Crystal  Symmetry  Method  Result  experimental value
Li$_{3}$Fe$_{2}$O$_{5}$ (lithium iron oxide)  P$\bar{1}$  r²SCAN+U  density ρ 4.02 g cm⁻³; formation energy with respect to competing phases 19 meV/atom  -
monoclinic Ag$_{2}$CO$_{3}$  -  r²SCAN+D4  density ρ 6.25 g cm⁻³; formation energy with respect to competing phases -87 meV/atom  density 6.077 g/cm³ (given as specific gravity)
Pd$_{3}$Sb (palladium antimonide)  I4/mcm  r2SCAN meta-GGA  density ρ 11.05 g cm⁻³; cohesion energy 4.07 eV per atom; total density of states (TDOS) at E$_{F}$ 0.569 per eV per atom  -
MAX-phase CGaSc$_{2}$  -  r2SCAN meta-GGA  density ρ 4.12 g cm⁻³; formation energy with respect to competing phases 58 meV/atom; total density of states (TDOS) at E$_{F}$ 0.51 per eV per atom  -